[r²SCAN] CdHg4Zn3S8 [P3m1], Mg substituting for Zn (site 3 of 3), 1 in 9: unit cell dimension a = 4.033 Å, cell parameter along the c axis = 26.78 Å, average distance from the dopant site to its 4 nearest neighbors = 2.491 Å, relative variation of the volume per atom = 0.640 %
[r²SCAN] L12 Ni3Sn [Pm-3m], Ta substituting for Sn, 1 in 8: unit cell dimension a = 3.681 Å, average distance from the dopant site to its 12 nearest neighbors = 2.564 Å, relative variation of the volume per atom = -0.625 %
[r²SCAN] trigonal BaAlP₂O₈ [No. 164]: unit cell dimension a = 5.068 Å, cell parameter along the c axis = 7.290 Å
[r²SCAN] CsCl-type ScAu: unit cell dimension a = 3.382 Å, density = 10.38 g/cm^3, average nearest-neighbour interatomic distance = 2.929 Å, shortest interatomic contact = 2.929 Å [lab value: a = 3.37 Å (CsCl type, 298 K)]
[HSE06] wurtzite-stannite Cu₂ZnGeS₄ [No. 31], vanadium replacing Zn, substitution level 1/4: unit cell dimension a = 7.584 Å, cell parameter along the b axis = 6.504 Å, cell parameter along the c axis = 6.183 Å, average distance from the dopant site to its 4 nearest neighbors = 2.430 Å, relative variation of the volume per atom = 0.673 %
[r²SCAN] orthorhombic ScZr₅Rh₆ [No. 65]: unit cell dimension a = 4.637 Å, cell parameter along the b axis = 13.93 Å, cell parameter along the c axis = 6.509 Å, density = 8.837 g/cm^3, average nearest-neighbour interatomic distance = 2.826 Å, shortest interatomic contact = 2.816 Å
[r²SCAN] monoclinic Pb₄SSeTe₂ [No. 6]: unit cell dimension a = 7.572 Å, cell parameter along the b axis = 4.364 Å, cell parameter along the c axis = 8.125 Å
[r²SCAN] Ga3Al4P2As5 [R3m], Se substituting for As (site 1 of 5), 1 in 15: unit cell dimension a = 3.981 Å, cell parameter along the c axis = 68.08 Å, average distance from the dopant site to its 4 nearest neighbors = 2.548 Å, relative variation of the volume per atom = 0.596 %
[r²SCAN] cubic Rh₄InSe₈ [No. 216]: unit cell dimension a = 10.60 Å
[r²SCAN] orthorhombic IrCoNi₄Al₆ [No. 42]: unit cell dimension a = 5.707 Å, cell parameter along the b axis = 5.709 Å, cell parameter along the c axis = 17.69 Å
[r²SCAN] InAl2P2Sb [P3m1]: unit cell dimension a = 4.098 Å, cell parameter along the c axis = 10.24 Å, density = 3.929 g/cm^3, average nearest-neighbour interatomic distance = 2.479 Å, shortest interatomic contact = 2.380 Å
[r²SCAN] TaNi6Zn [P4/mmm], Sn substituting for Ta, 1 in 4: unit cell dimension a = 3.615 Å, cell parameter along the c axis = 7.063 Å, average distance from the dopant site to its 12 nearest neighbors = 2.584 Å, relative variation of the volume per atom = 0.684 %